Computed values

formula  space group  system  method  remark  result  experimental value
TiNb₂Al₉  No. 69  neutral oxygen at an interstitial site, 36-atom cell, μi = μi(pure element)  r2SCAN+D3(BJ)  -  formation energy -2.0 eV  -
Si₂Ge₃C₃  No. 8  -  GGA-PBEsol  -  longitudinal speed of sound in a polycrystal 7.999 km/s; transverse speed of sound in a polycrystal 4.876 km/s; elastic Debye temperature 670.9 K  -
Zn₄P₂BrCl  No. 82  -  PBE0-1/3  -  computed band gap 4.0 eV  -
BaCuGe₃  No. 107  (100) face, thickness t = 4.5 Å  r2SCAN+SOC  -  work function 3.6 eV  -
Y₂Pt₃AgGe₄  No. 115  neutral yttrium-on-platinum antisite (5-fold site), 30-atom cell, μi = μi(pure element)  TPSS  doubtful: it includes the strain energy of another functional's geometry  formation energy 2.9 eV  -
SrNi₃Ge₂  No. 194  (10-10) face, thickness t = 6.9 Å  GGA-PBEsol  -  density of states within about 0.2 eV of the Fermi level 0.799 states/eV per atom  -
Pd₇Ag₅  No. 25  platinum-for-palladium substitution (site 1 of 5), sublattice concentration 1/21  PET-OMat-S (machine-learned potential)  -  substitution energy 0.1 eV  -
black phosphorus  No. 64  substitutional carbon dopant, sublattice concentration 1/24  r2SCAN+D3(BJ)  -  substitution energy 1.8 eV  -
Ti2Al  I4/mmm  Pb substituting for Al, 1 in 9  r2SCAN meta-GGA  -  substitution energy 0.9 eV  -
TiNb₂Cu  No. 99  vanadium-for-titanium substitution, sublattice concentration 1/8  BEEF-vdW  -  density of states within about 0.4 eV of the Fermi level 1.040 states/eV per atom  -
Rh₃PtTe₈  No. 12  neutral rhodium vacancy (site 1 of 2), 36-atom cell, μi = μi(pure element)  HSE06 hybrid DFT  doubtful: it includes the strain energy of another functional's geometry  formation energy 2.4 eV  -
BaScAs  No. 129  lead-for-arsenic substitution, sublattice concentration 1/8  TM  -  substitution energy 2.0 eV  -
Mn₁₁Si₅  No. 221  arsenic-for-silicon substitution (site 1 of 3), sublattice concentration 1/10  PBEsol+DMFT  -  largest lasting moment of a d shell in the paramagnet 2.434 μB; largest instantaneous moment of a d shell 2.848 μB  -
MgZrRuRh  No. 99  -  HSE06 hybrid DFT  -  density of states within about 0.4 eV of the Fermi level 0.332 states/eV per atom  -
ordered Cd₀.₂₅Zn₀.₇₅Te  No. 115  neutral zinc-on-cadmium antisite, 32-atom cell, μi = μi(pure element)  r2SCAN+D4  -  formation energy 0.0 eV  -
FeSi-type PdAl  -  gold-for-palladium substitution, sublattice concentration 1/16  PET-OMat-S (machine-learned potential)  -  substitution energy 0.9 eV  -
CaGeSeO₆  No. 149  (11-20) face, thickness t = 4.9 Å  HSE06 hybrid DFT  -  electron affinity 3.0 eV  -
Zr₈Au  No. 139  (110) face, thickness t = 13.5 Å  PET-MAD-S 1.6 (machine-learned potential)  -  surface energy 1.9 J/m2  -
CsCl-type ScAg  -  -  r2SCAN meta-GGA  -  density of states within about 0.2 eV of the Fermi level 0.709 states/eV per atom; mean Fermi velocity 5.266 10⁵ m/s  -
FrMnO₆At  No. 149  neutral manganese self-interstitial, calculated in a cell of 27 atoms  GGA-PBEsol  not the ground state  net spin moment of the cell 12.01 μB; largest spin moment on one atom 4.627 μB  -
W₂SSeTe₂  No. 156  neutral tungsten vacancy (next to 3 S and 3 Se), calculated in a cell of 24 atoms  TPSSh  doubtful  computed gap between filled and empty levels 0.044 eV  -
kesterite-type CZTSe  -  yttrium-for-tin substitution, sublattice concentration 1/4  GGA-PBEsol  -  computed gap between filled and empty levels 0.000 eV; computed widest gap near the Fermi level 0.372 eV  undoped Cu2ZnSnSe4 (I-4): band gap = 1.0 eV (direct)
L12 Pt₃In  -  (311) face, thickness t = 7.2 Å  r2SCAN meta-GGA  -  density of states within about 0.2 eV of the Fermi level 0.760 states/eV per atom  -
TaNb15  Cmmm  neutral Nb vacancy (site 4 of 7), 32-atom cell, Nb-rich  r2SCAN meta-GGA  -  formation energy 3.0 eV  -
Pt3Se4Te2  -  sheet  HISS  -  computed widest gap near the Fermi level 1.698 eV; computed gap between filled and empty levels 1.698 eV  -
Ba2CaS3  Immm  -  GGA-PBEsol  -  lowest optical phonon at the zone centre (negative if imaginary) 73.50 cm⁻¹; mean electronic relative permittivity 5.117; long-wavelength refractive index (mean over directions) 2.262  -
Au₄In₄TeSe₇  No. 6  -  MACE-MPA-0+D3(BJ) (machine-learned potential)  -  bulk modulus 27 GPa  -
WMoIrAg  No. 25  (010) face, thickness t = 20.2 Å  HSE06 hybrid DFT  doubtful: it includes the strain energy of another functional's geometry  surface energy 2.2 J/m2  -
La₃In₃Ga  No. 2  -  HSE12s  -  density of states within about 0.4 eV of the Fermi level 0.703 states/eV per atom  -
ZrCu2Zn  Fm-3m  (110) surface, 4.3 Å film  GGA-PBEsol  -  computed band gap 0.0 eV  -
LaSnSbO₆  No. 149  (11-20) face, thickness t = 10.7 Å  r2SCAN meta-GGA  -  computed smallest direct gap 2.979 eV  -
NaZr2VF11  C2/m  Ta substituting for V, 1 in 4  r2SCAN+rVV10  -  computed widest gap near the Fermi level 0.921 eV; computed gap between filled and empty levels 0.544 eV  -